First-principles data

According to r2SCAN, an O atom (bonded to 1 In, 1 Ga and 1 Zn at 1.78 to 2.05 Å) in low-density a-InGaZnO4 model with ρ = 4.75 g·cm⁻³ (defect-free quenched configuration #3) (remark: such values missed their lab check; a learned potential made the glass) has a quadrupole coupling C_Q of ¹⁷O of 4.72 MHz and a field-gradient asymmetry η of 0.72.